Calculated properties

LiVN2 (I-42d) by DFT-HSE06 -> formation energy per atom -0.9 eV atom⁻¹
cubic AlGa3Ge4Pt4 (No. 215) by DFT-r2SCAN -> formation energy per atom -0.5 eV atom⁻¹
tetragonal I2K4O (No. 139) by MS-PBEl -> formation energy per atom -1.4 eV atom⁻¹
B2 CoGa (Pm-3m) by DFT-HSE06 -> formation energy per atom -0.1 eV atom⁻¹ [lab value: formation enthalpy -0.37 eV/atom (B2)]